In3FeIr4O14 (space group R-3m) | PBEsol | Poisson's ratio ν_H in the Hill approximation: 0.290 | aggregate compressional wave velocity V_P: 5.767 km s⁻¹ | transverse elastic wave velocity in the polycrystal: 3.136 km s⁻¹ | Debye temperature from elastic constants: 466.6 K
HfZr3O (space group Pm-3m) | PBEsol | Poisson's ratio ν_H in the Hill approximation: 0.277 | aggregate compressional wave velocity V_P: 5.266 km s⁻¹ | transverse elastic wave velocity in the polycrystal: 2.924 km s⁻¹ | Debye temperature from elastic constants: 369.7 K
Rb3RhH6 (space group Fm-3m) | PBEsol | Poisson's ratio ν_H in the Hill approximation: 0.248 | aggregate compressional wave velocity V_P: 3.475 km s⁻¹ | transverse elastic wave velocity in the polycrystal: 2.011 km s⁻¹ | Debye temperature from elastic constants: 264.1 K
Co3Si7 (space group Im-3m) | PBEsol | Poisson's ratio ν_H in the Hill approximation: 0.238